Simulation summary

| Formula | Space group | Case | Functional | Remark | Result |
|---|---|---|---|---|---|
| Si (silicon) | - | interstitial nickel diffusion, path: the lowest for long-range travel, charge 0 | DFT-PBEsol | a rival form or path lies close; the same calculation in r2SCAN missed its lab check | migration volume ΔV_m = ∂E_m/∂P -3.4 Å3; lowest slope of migration energy vs. tensile biaxial strain in the (001) plane among hop orientations 22 meV/%; strain derivative of the migration barrier for biaxial strain in the (001) plane (tensile positive), maximum over orientations 27 meV/%; lower limit over orientations of the slope of hopping barrier versus tensile strain, uniaxial loading along [110] 8 meV/%; maximum strain derivative of the migration barrier over orientations, uniaxial stress along [110] (tensile strain positive) 17 meV/% |
| HfO2 (hafnia) | Pca21 | interstitial bromine diffusion, path: the lowest for long-range travel along one line, charge +1 | DFT-HSE06 | a rival form or path lies close; not checked against measurements | migration volume ΔV_m = ∂E_m/∂P -1.8 Å3; rate of change of the diffusion barrier with equibiaxial tensile strain in the (001) plane 115 meV/%; change in migration barrier per unit tensile strain, uniaxial stress along [100] 60 meV/% |
| 4H-silicon carbide | - | diffusion of the O_C-V_C complex, path: the lowest for long-range travel within one plane, charge 0 | DFT-r2SCAN | a rival form or path lies close; not checked against measurements | migration volume ΔV_m = ∂E_m/∂P 2.2 Å3; rate of change of the diffusion barrier with equibiaxial tensile strain in the (001) plane -121 meV/%; lower limit over orientations of the slope of hopping barrier versus tensile strain, uniaxial loading along [100] -159 meV/%; maximum strain derivative of the migration barrier over orientations, uniaxial stress along [100] (tensile strain positive) 16 meV/% |